[rev-vdW-DF2] BiSbSeTe2 (C2/m), free-standing 2D crystal, 2 ML: E_vac − E_CBM = 4.76 eV
[GGA-PBEsol] ordered SnS0.5Se0.5(100) surface (Pmn2_1), t_film = 6.2 Å: E_vac − E_CBM = 4.30 eV
[HSEsol] Bi4Sb4SeS3Te8, sheet (remark: doubtful): E_vac − E_CBM = 4.05 eV
[PBE+D3(BJ)] GaAlP2 (P3m1), (11-20) surface, 7.7 Å film: E_vac − E_CBM = 3.79 eV